[r2SCAN+rVV10] (001) ordered GeSe0.25S0.75 surface in P-1, 2 Ge termination above SeS: cleavage energy = 31.4 meV/Å^2, isotropic surface stress f (tensile positive) = 0.0 N/m
[r2SCAN+U+rVV10] (001) TiCl3 surface in C2/c, 3 Cl termination above 2 Ti, pattern: 1 of 2 that end so: cleavage energy = 12.8 meV/Å^2, isotropic surface stress f (tensile positive) = 0.0 N/m
[r2SCAN+rVV10] (100) WO(SO4)2 surface in P21/c, O termination above O: cleavage energy = 15.8 meV/Å^2, isotropic surface stress f (tensile positive) = 0.0 N/m
[r2SCAN+rVV10] (0001) SmSI surface in R-3m, I termination above Sm (remark: 4f levels left out): cleavage energy = 12.5 meV/Å^2, isotropic surface stress f (tensile positive) = 0.0 N/m